Calculated properties

According to r²SCAN+rVV10//rev-vdW-DF2, the surface reaction CH$_3$C(O)$_2$CHC(CH$_3$)O(ads) → acac(ads) + O(ads) on Ru(0001) (acac: acetylacetonate) (remark: the same calculation in rev-vdW-DF2 missed its lab check) has an activation barrier from the adsorbed reactant of 0.20 eV.